DFT results

At the RPBE level, Ag at a Σ = 5 (001) twist boundary in fcc Cu (1 solute atom per 0.64 nm²) (remark: the same calculation in r2SCAN missed its lab check) shows a solute binding energy at the most stable site relative to a substitutional site in bulk Cu, negative if bound of -0.44 eV.